DFT results

Task: estimate the DFT-r2SCAN result for Zn8Pt3Sr3 in Immm.
Answer: real part of the dielectric function at 633 nm -7.1 and absorptive part ε_2 of the complex permittivity for 633 nm light 14

Task: estimate the DFT-r2SCAN result for Rh2CoScB in P4/mmm.
Answer: real part of the dielectric function at 633 nm 13 and absorptive part ε_2 of the complex permittivity for 633 nm light 27

Q: What does DFT-r2SCAN give for Hf3Mo3As2P in P-62m?
A: The real part of the dielectric function at 633 nm is 19 and the absorptive part ε_2 of the complex permittivity for 633 nm light is 20.

Q: What does DFT-r2SCAN give for Al3Pt2 in P-3m1?
A: The real part of the dielectric function at 633 nm is 5.5 and the absorptive part ε_2 of the complex permittivity for 633 nm light is 9.2.

Q: What does DFT-r2SCAN give for AuPt2Ti in P4/mmm?
A: The real part of the dielectric function at 633 nm is 14 and the absorptive part ε_2 of the complex permittivity for 633 nm light is 28.

Task: estimate the DFT-r2SCAN result for NiFeTi2 in P4/mmm.
Answer: real part of the dielectric function at 633 nm 3.9 and absorptive part ε_2 of the complex permittivity for 633 nm light 20

Task: estimate the DFT-r2SCAN result for AgCuZr2 in P4mm.
Answer: real part of the dielectric function at 633 nm 5.8 and absorptive part ε_2 of the complex permittivity for 633 nm light 27

Task: estimate the DFT-r2SCAN result for Sc2Bi in P4/nmm.
Answer: real part of the dielectric function at 633 nm 3.2 and absorptive part ε_2 of the complex permittivity for 633 nm light 11

Task: estimate the r2SCAN+rVV10 result for SnZnSb2 in P-4m2.
Answer: real part of the dielectric function at 633 nm 13 and absorptive part ε_2 of the complex permittivity for 633 nm light 10

Q: What does DFT-r2SCAN give for Zn2RhMg in I4/mmm?
A: The real part of the dielectric function at 633 nm is -5.2 and the absorptive part ε_2 of the complex permittivity for 633 nm light is 13.

Task: estimate the DFT-r2SCAN result for SrCa2Mg2 in P4/mbm.
Answer: real part of the dielectric function at 633 nm -6.9 and absorptive part ε_2 of the complex permittivity for 633 nm light 8.3

Task: estimate the DFT-r2SCAN result for Pt3RhNb4 in P4/mmm.
Answer: real part of the dielectric function at 633 nm -7.5 and absorptive part ε_2 of the complex permittivity for 633 nm light 35

Task: estimate the DFT-r2SCAN result for Sn2CuPr in Cmcm.
Answer: real part of the dielectric function at 633 nm -3.7 and absorptive part ε_2 of the complex permittivity for 633 nm light 24

Q: What does DFT-r2SCAN give for Zn6Pt5Ni in P2/m?
A: The real part of the dielectric function at 633 nm is -5.5 and the absorptive part ε_2 of the complex permittivity for 633 nm light is 15.

Task: estimate the DFT-r2SCAN result for RhNb6Ti in Cmmm.
Answer: real part of the dielectric function at 633 nm -11 and absorptive part ε_2 of the complex permittivity for 633 nm light 28

Q: What does DFT-r2SCAN give for Mn3Ti3GeSi2 in P-62m?
A: The real part of the dielectric function at 633 nm is -2.2 and the absorptive part ε_2 of the complex permittivity for 633 nm light is 26.

Task: estimate the DFT-r2SCAN result for Ga2Ni4YCa2 in C2/m.
Answer: real part of the dielectric function at 633 nm -5.4 and absorptive part ε_2 of the complex permittivity for 633 nm light 15

Q: What does DFT-r2SCAN give for CuPd2Si4 in R-3m?
A: The real part of the dielectric function at 633 nm is -3.1 and the absorptive part ε_2 of the complex permittivity for 633 nm light is 17.

Q: What does DFT-r2SCAN give for RhLaTe in P63/mmc?
A: The real part of the dielectric function at 633 nm is 14 and the absorptive part ε_2 of the complex permittivity for 633 nm light is 14.

Task: estimate the DFT-r2SCAN result for Al3Ir2NiZr2Sc in Amm2.
Answer: real part of the dielectric function at 633 nm 4.2 and absorptive part ε_2 of the complex permittivity for 633 nm light 22

Q: What does DFT-r2SCAN give for Ag4Hf in I4/m?
A: The real part of the dielectric function at 633 nm is -6.3 and the absorptive part ε_2 of the complex permittivity for 633 nm light is 23.

Q: What does DFT-r2SCAN give for Ir7Ni2Sr3 in R-3m?
A: The real part of the dielectric function at 633 nm is -9.9 and the absorptive part ε_2 of the complex permittivity for 633 nm light is 33.

Task: estimate the DFT-r2SCAN result for La2RuRh3Si4 in P-4m2.
Answer: real part of the dielectric function at 633 nm 2.1 and absorptive part ε_2 of the complex permittivity for 633 nm light 14

Task: estimate the DFT-r2SCAN result for Y4SnCBi in Cmcm.
Answer: real part of the dielectric function at 633 nm 8.9 and absorptive part ε_2 of the complex permittivity for 633 nm light 12

Task: estimate the DFT-r2SCAN result for InPd2Mg8 in C2/m.
Answer: real part of the dielectric function at 633 nm -23 and absorptive part ε_2 of the complex permittivity for 633 nm light 21

Q: What does DFT-r2SCAN give for LaRhPtIn2 in P4/nmm?
A: The real part of the dielectric function at 633 nm is -2.9 and the absorptive part ε_2 of the complex permittivity for 633 nm light is 16.

Task: estimate the DFT-r2SCAN result for Ba2Au3AlGe4 in P-4m2.
Answer: real part of the dielectric function at 633 nm 2.4 and absorptive part ε_2 of the complex permittivity for 633 nm light 16

Task: estimate the DFT-r2SCAN result for Pd4BaAs3 in P4/mmm.
Answer: real part of the dielectric function at 633 nm -9.3 and absorptive part ε_2 of the complex permittivity for 633 nm light 13

Q: What does DFT-r2SCAN give for Zn2PtBaGe in I4mm?
A: The real part of the dielectric function at 633 nm is 1.4 and the absorptive part ε_2 of the complex permittivity for 633 nm light is 22.

Task: estimate the DFT-r2SCAN result for ZnZrSb2 in P4/mmm.
Answer: real part of the dielectric function at 633 nm -4.7 and absorptive part ε_2 of the complex permittivity for 633 nm light 29

Task: estimate the r2SCAN+U result for paramontroseite VO2 in Pnma.
Answer: real part of the dielectric function at 633 nm 2.2 and absorptive part ε_2 of the complex permittivity for 633 nm light 1.8

Task: estimate the DFT-r2SCAN result for OsPa2Si2 in Immm.
Answer: real part of the dielectric function at 633 nm -4.0 and absorptive part ε_2 of the complex permittivity for 633 nm light 23